{"formula": "MgCdO2", "sg": "Pna21", "case": "wavelength: 193", "xc": "HSE06 with independent particles", "HSE06 absorption coefficient at 193 nm [per μm]": 27.36, "HSE06 high-frequency dielectric constant in the independent-particle approximation": 3.32, "Abbe number ν_d calculated with HSE06 bands": 13.0}